Task: estimate the HISS+SOC result for the (010) surface of Ca2ScSbO6 in P21/c (11.3 Å film).
Answer: electron affinity χ 2.93 eV

Q: What does HISS give for a (1 0 0)-oriented orthorhombic AlGaIn₃Sb₅ surface in Imm2, No. 44 (6.8 Å thick layer)?
A: The electron affinity χ is 4.43 eV.

Task: estimate the hybrid DFT (HSE06) result for a (1 0 0)-oriented orthorhombic Bi₂Se₂Te surface in Immm, No. 71 (10.6 Å thick layer).
Answer: electron affinity χ 4.50 eV

Task: estimate the r²SCAN+rVV10 result for the (100) surface of CoPSe in P21/c (16.6 Å film).
Answer: electron affinity χ 4.71 eV